{"compound": "the gas-phase dissociative electron attachment e⁻ + Zr(OMe)3(OSiMe3) → Zr(OMe)2(OSiMe3)⁻ + OCH3", "method": "PBE0-D3(BJ)//ωB97X-D3(BJ)", "remark": "not checked against measurements", "minimum energy thermochemically required for the reaction at 0 K [eV]": 4.40}
{"compound": "Ni", "space_group": "Fm-3m", "system": "in shear on (110) along [001], other stresses relaxed", "method": "PBEsol", "remark": "past the first instability in PBEsol", "volumetric strain at a shear strain of 32.4% [%]": 8.1, "volumetric strain at a shear strain of 33.2% [%]": 8.4, "volumetric strain at a shear strain of 35% [%]": 8.7}
{"compound": "O_i in amorphous In2O3", "system": "site whose q = 0 relaxed structure is a peroxide, In–O distances 2.16 and 2.22 Å to one O and 2.11, 2.33 and 2.53 Å to its partner", "method": "r2SCAN", "remark": "a learned potential made the glass; not checked against measurements, and a related check on crystals missed; one site in one model", "ε(0/2-) − Ev [eV]": 0.48}
{"compound": "a Si vacancy with added H near the interface of HfO2 on Si(001)", "system": "3.1 Å into the Si from interface 1, the upper (001) face of Si against HfO2", "method": "r2SCAN", "remark": "one site in one model; includes a wider rearrangement of the stack; the carrier is trapped on other atoms nearby; the passivant doesn't stay bonded at the defect; the defect moves or rebonds away from this site; its depth differs with its charge; not checked against measurements", "binding energy Eb referenced to an isolated H atom, positive for a bound state, with the defect charge unchanged at +1 [eV]": 2.65}
{"compound": "gas-phase reaction NbCl5(NH3) → NbCl5 + NH3", "method": "a collision-limit estimate on ωB97M(2)//PBE0-D3(BJ)", "remark": "not checked against measurements", "log10 of the upper limit to the high-pressure-limit rate constant (s⁻¹) at 200 °C": 4.9, "log10 of the upper limit to the high-pressure-limit rate constant (s⁻¹) at 300 °C": 7.0, "log10 of the upper limit to the high-pressure-limit rate constant (s⁻¹) at 400 °C": 8.4}
{"compound": "Mn substituting for Al at the coincidence interface of NiAl(110) with Ta-terminated WC-type TaN(0001)", "system": "one solute per 1.51 nm² of interface, lattice-matched at 13:20 surface cells with a 16.1° twist, mismatch strain of 1.5% and -0.6% taken up by TaN", "method": "r2SCAN", "remark": "this method missed its lab check; an idealized interface, with no sites tried inside the TaN; the host has moments that may be an artifact; the conductor would break within itself first", "Rice-Wang embrittlement energy per solute atom, signed negative for embrittlers and positive for cohesion enhancers, solute ending up on the NiAl fracture surface [eV]": 0.27, "ΔW_sep (solute on the NiAl fracture surface) [J/m²]": 0.03}
{"compound": "the reaction Ru(dmpd)2* → Ru(CH3C(CH)CHC(CH2)CH3)(dmpd)* + H* on Ru(0001) precovered with 7.5 O per nm²", "system": "1.59 nm² cell, dmpd: 2,4-dimethylpentadienyl", "method": "rev-vdW-DF2", "remark": "this method missed its lab check on clean surfaces' barriers; any barrier to entering the layer is left out", "saddle-point energy with respect to the gaseous reactant [eV]": -0.78}
{"compound": "initially bare bixbyite Y2O3(111) surface after replacement of 1.5 O/nm² with Br (2 Br per O replaced)", "system": "periodic surface cell, 1.94 nm² in area", "method": "rev-vdW-DF2//r2SCAN+rVV10", "vacuum-level shift ΔE_vac from the unmodified surface, with the slab-interior potential as reference [eV]": 0.94}
{"compound": "clean (110) surface of molybdenum", "system": "band of the antisymmetric W-F stretch of F bonded to Mo and W (the lower in wavenumber of 2 such; one mode per cell) at the reacting site before the step WF4* → WF3* + F* (earlier: WF6 dissociates at its bond to F, then the fragment gives F to the face), computational cell 1.1 nm² in area", "method": "PBEsol", "remark": "such values missed their lab check in r2SCAN+rVV10", "ν̃_harm [1/cm]": 489}
{"compound": "reaction Rh(Me-amd)(CO)2* → Rh(CO)2* + Me-amd* on Rh(111) precovered with 5.1 C2H5 per nm²", "system": "1.57 nm² cell, Me-amd: N,N'-dimethylacetamidinate", "method": "harmonic transition-state theory on optB88-vdW//rev-vdW-DF2", "remark": "the same calculation in rev-vdW-DF2 missed its lab check on clean surfaces' barriers; any barrier to entering the layer is left out; no saddle, and the path may rise further; may be too fast, as any rise to the separated fragments isn't counted", "log10 γ (reaction probability per gas-phase collision with the surface, no blocking by the layer, 300 °C)": -8.7}
{"compound": "LaF3(0001)", "system": "ligand transfer F* + NbCl5 → Cl* + NbFCl4, which hands Cl to a top La atom (originally bonded to 9 F), 1.33 nm² cell", "method": "HSE06-D3(BJ)//r2SCAN+rVV10", "remark": "not checked against measurements", "adsorption energy before reaction (negative if bound) [eV]": -1.90, "reaction energy from the separated reactants to the separated products [eV]": -0.44, "reaction energy with products still adsorbed, relative to the separated reactants [eV]": -1.18, "ΔE_des of the gaseous product [eV]": 0.74}
{"compound": "clean GaN(10-10) slab", "system": "surface Ga atom (bonded to 3 N, and to Pt of the adsorbate; level with the adsorbate-free surface's top heavy atom) beside reacted Pt(MeCp)Me3 (split into C8H13Pt (on Ga and N) and CH3 (on Ga)), adsorption density 1.01 nm⁻²", "method": "PBEsol ΔSCF on r2SCAN+rVV10 geometries", "remark": "its lab check passed, but had no case like this; its calibration, in a metal, may not carry over; other products may be lower", "Ga 2p3/2 binding energy (referenced to the vacuum level of the adsorbate-free surface, calibrated to one measured line) [eV]": 1121.46}
{"compound": "clean MgO(100) slab", "system": "surface Mg atom (bonded to 5 O, and to N of the adsorbate; 0.1 Å above the adsorbate-free surface's top heavy atom) beside intact adsorbed SiH3(NMe2), adsorption density 0.71 nm⁻²", "method": "r2SCAN+rVV10", "length of the shortest magnesium–oxygen bond [angstrom]": 2.02, "maximum bond distance r_max(Mg–O) [angstrom]": 2.24, "r(Mg_surf–N_ads) [angstrom]": 2.43}
{"compound": "(0001) surface of α-quartz SiO2 bearing 9.7 geminal silanols per nm²", "system": "one impact of a neutral 50 eV Ar atom, incident along the normal, aimed at a point 0.1 Å from the highest Si atom, on a line that passes 1.36 Å from O at the top and 1.42 Å from O 0.2 Å below the top, slab at 0 K", "method": "r2SCAN molecular dynamics", "remark": "the total energy wasn't well conserved; one trajectory, not a mean", "maximum E_recoil over all Si atoms of the slab [eV]": 13.81, "maximum E_recoil over all O atoms of the slab [eV]": 7.26, "maximum E_recoil over all H atoms of the slab [eV]": 0.96}
{"compound": "clean TiN(100) slab", "system": "C atom (in C4H12NSi; bonded to 3 H and C; one of 3 alike) of the adsorbed product of the step SiH2(NHtBu)2 → SiH2(NHtBu)* + NHtBu*, adsorption density 0.86 nm⁻²", "method": "r2SCAN on r2SCAN+rVV10 geometries", "remark": "the program warned about the relaxation's electronic state; the product may have lower forms", "Bader effective charge of carbon in the ground state [e]": 0.05, "range of initial-state C 1s core-level shifts among like atoms (max − min) [eV]": 0.31}
{"compound": "Cl_Co at the CSL interface between B20-type CoSi(001) and Ti(0001)", "system": "1 solute per 1.15 nm², 6:15 surface unit cell match, twist angle 0°, Ti strain 3.4% and -0.5%", "method": "PBEsol", "remark": "the same calculation in r2SCAN missed its lab check; an idealized interface, with no sites tried inside the Ti; the partner has distorted; a lower, rearranged form isn't counted; the interface was relaxed in a higher electronic state; the conductor would break within itself first", "Rice-Wang embrittlement energy per solute atom, signed negative for embrittlers and positive for cohesion enhancers, solute ending up on the CoSi fracture surface [eV]": -1.52}
{"compound": "polar o-phase (Pca21) Hf0.5Zr0.5O2 (010) film with 6 layers of metal ions and vacuum on both sides", "system": "polar axis c, Hf and Zr in alternate planes, 2×1 cell, bare, doped with 1 Si for Hf per 53 Å² cell, dopants in the middle layers", "method": "one-shot HSE06 on r2SCAN+rVV10 orbitals and geometries", "remark": "not checked against measurements; the k-mesh can miss a band edge", "ionization potential (IP) at the face with the higher vacuum level [eV]": 8.92, "ionization energy of the surface with the lower vacuum level [eV]": 8.74, "electron affinity (EA) at the higher-vacuum-level face [eV]": 3.82, "electron affinity relative to the lower of the film's two vacuum levels [eV]": 3.64, "calculated energy gap (counting any surface states) [eV]": 5.10}
{"compound": "monoclinic hafnium oxide", "space_group": "P21/c", "system": "Ta_Hf-N_i complex, most favourable atomic arrangement for each defect charge", "method": "HSE06", "remark": "not checked against measurements", "hydrostatic strain-induced shift in formation energy for charge state q = 0 at ΔV/V = -1.5% [meV]": 78, "hydrostatic strain-induced shift in formation energy for charge state q = 0 at ΔV/V = +1.5% [meV]": -55, "change in defect formation energy at -2% biaxial strain in the (001) plane for charge state 0 [meV]": -131, "change in defect formation energy at +2% biaxial strain in the (001) plane for charge state 0 [meV]": 144, "change in defect formation energy at -1% strain under uniaxial stress along [100], charge state 0 [meV]": 18, "change in defect formation energy at +1% strain under uniaxial stress along [100], charge state 0 [meV]": -10}
{"compound": "amorphous In-Ga oxide (In:Ga = 3:1)", "system": "O atom (bonded to 3 In and 1 Ga; 3.04 Å from the defect) at interstitial H (charge -1; as a hydroxyl; nearest metals Ga at 2.4 Å, In at 2.6 Å, In at 2.7 Å, In at 2.8 Å and In at 2.9 Å)", "method": "HSE06 on r2SCAN geometries", "remark": "such values missed their lab check; a learned potential made the glass; metals trap two of the electrons, and in HSE06 such forms are almost never as stable as charge +1; includes a lasting rearrangement of the glass", "¹⁷O quadrupolar coupling constant C_Q [MHz]": -2.89}
{"compound": "diamond cubic silicon", "space_group": "Fd-3m", "system": "Au_Si-Bi_Si complex, total spin moment of 0 μB in the 0 charge state and 1 μB in the -1 charge state", "method": "HSE06", "remark": "the spin is unsure; such energies were too low in their lab check", "vertical luminescence energy for conduction-band electron capture, initial defect charge 0 [eV]": 0.30, "vertical optical ionization energy, electron to the conduction band, initial charge state -1 [eV]": 0.53, "classical (Franck-Condon) emission energy for radiative hole capture at charge -1 [eV]": 0.61, "E_opt (vertical), hole photoionization to the valence band from charge 0 [eV]": 0.83}
{"compound": "zincblende gallium antimonide", "space_group": "F-43m", "system": "Ta_Ga, neutral defect with 2 unpaired electrons", "method": "PBEsol", "radial distance R of the 4 nearest Sb atoms from Ta [angstrom]": 2.69}
{"compound": "W(110)/m-HfO2(010)/W(110) MIM structure with 5.6 added oxygen atoms per nm²", "system": "O atom (bonded to 2 Hf at 2.05 to 2.17 Å and 2 W at 2.08 to 2.34 Å; 2.4 Å from the defect's centre; 1.8 Å into the monoclinic HfO2(010) from the electrode's outer plane) at interstitial H (1.3 Å outside the electrode's outer plane) in a stack", "method": "LAK ΔSCF on r2SCAN geometries", "remark": "atoms' shifts narrowly missed their lab check; one small model of the interface", "O 1s chemical shift relative to the same atom in the absence of the defect [eV]": 0.27}
{"compound": "a free-standing (001) film of 6 cation layers cut from monoclinic (P21/c) ZrO2", "system": "2×1 cell, bare, doped with 1 Ca for Zr and 1 O vacancy per 54 Å² cell, dopants in the outermost cation layer", "method": "one-shot HSE06 on r2SCAN+rVV10 orbitals and geometries", "remark": "the same calculation in r2SCAN+rVV10 missed its lab check; the doped film is only metastable with the dopants in the middle", "Ca dopant segregation energy referenced to the mid-film position, negative for favorable segregation [eV per Ca]": -1.659}
{"compound": "amorphous Ga-Zn-O with Ga:Zn = 2:1", "system": "Ga atom (neighbours O at 1.81, 1.81, 1.82 and 2.00 Å; nearest metal Ga at 2.76 Å; 2.07 Å from the defect) at an O vacancy (charge +2; the missing O was bonded to 2 Ga and 1 Zn; nearest metals Ga at 2.1 Å, Zn at 2.1 Å, Ga at 2.5 Å, Zn at 2.8 Å and Ga at 3.1 Å)", "method": "HSE06 ΔSCF on r2SCAN geometries", "remark": "not checked against measurements; a learned potential made the glass; includes a lasting rearrangement of the glass; without the cell's charged background, about 0.2 eV higher per unit of positive charge", "Ga 2p binding energy relative to the average for gallium in the defect-free film [eV]": 0.45}